DFT results

| Crystal | Space group | System | Theory | Remark | Result |
|---|---|---|---|---|---|
| ZrNbO4 | P-4m2 | -1.5% biaxial strain in the (001) plane | r2SCAN | doubtful: the average over energy may be far from the value at the Fermi level itself, and can even change the other way | density of states within about 0.2 eV of the Fermi level 0.653 states/eV per atom |
| calcite-type ScBO$_3$ | - | under 3 GPa | LDA | - | calculated smallest direct gap 3.992 eV |
| Sc2InN3 | C2/m | -0.8% biaxial strain in the (001) plane | LDA | - | lattice constant a 10.42 Å; lattice constant b 3.150 Å; lattice constant c 9.043 Å; density 6.118 g/cm³; mean distance to the nearest neighbour 2.189 Å; shortest distance from Sc to its first shell of neighbours 2.159 Å |
| GeSe | - | nanosheet | r2SCAN | - | electron affinity 3.26 eV |